First-principles data

r2SCAN+rVV10 run on Mo8BrF47 (I4mm), (111) surface plane finished: γ_surf = 0.04 J/m²
DFT (PBEsol) run on RuB2 (Pmmn), (001) surface finished: γ_surf = 3.17 J/m²
DFT (r2SCAN) run on IrZrHf (Fmmm), (011) surface plane finished: γ_surf = 2.10 J/m²
r2SCAN+rVV10 run on PdLi2Sb (F-43m), (331) surface plane finished: γ_surf = 0.91 J/m²